DFT results

At the GLLB-SC level, GeSiN2O (Cc) (+1% uniaxial strain along [010]) shows a mean electron mass of 0.44 m_e.
At the DFT-LDA level, InGa₃Se₃S (P3m1) shows a mean electron mass of 0.10 m_e.
According to r2SCAN meta-GGA, Cu2AlGaO4 (Imm2) (+1% biaxial strain in the (001) plane) has a mean electron mass of 0.56 m_e.
According to GGA-PBEsol, SnSi₇C₈ (Cm) (remark: doubtful) has a mean electron mass of 0.35 m_e.
At the revPBE level, caesium bromide (CsBr) (Fm3̄m) (at the lattice parameters of CsCl) shows a mean electron mass of 0.36 m_e.
According to PBE+U, H₄MgO₂BrCl (Cm) has a mean electron mass of 0.40 m_e.
At the GGA-PBEsol level, Pb₃CdSeTe₃ (Amm2) (+3.6% [010]/[100] shear strain) shows a mean electron mass of 0.21 m_e.
At the rev-vdW-DF2 level, Hg3SO6 (P3121) (-1.2% biaxial strain in the (0001) plane) shows a mean electron mass of 0.40 m_e.
At the GGA-PBEsol level, Pb2SnZr3O9 (P-3m1) (on the lattice of Pb2SnTi3O9) shows a mean electron mass of 0.23 m_e.
According to GGA-PBE, BaSr₂Ti₃O₉ (Cmmm) has a mean electron mass of 0.57 m_e.
At the PBE+D3(BJ) level, SnSi₄C₅ (P3m1) shows a mean electron mass of 0.40 m_e.
According to GGA-PBEsol, MgZn₆O₇ (R3m) (biaxially strained by +3% in the (0001) plane, cell otherwise fixed) has a mean electron mass of 0.14 m_e.
According to GFN1-xTB (tight binding), β-trisilicon tetranitride (P6₃/m) ((101̄0) in-plane biaxial strain of -2%) has a mean electron mass of 1.23 m_e. Experiment gives Si3N4 (amorphous) an electron mass of 0.5 m_e (film, approximate value).
At the DFT-LDA level, Cs6OCl4 (R-3c) shows a mean electron mass of 0.36 m_e.
At the r2SCAN+D4 level, a sheet of Al₂SeS (under an in-plane biaxial strain of +3%) (remark: doubtful) shows a mean electron mass of 0.48 m_e.
At the optB88-vdW level, Hf₃SSe₅ (R3) ((0001) in-plane biaxial strain of +0.5%) shows a mean electron mass of 0.52 m_e.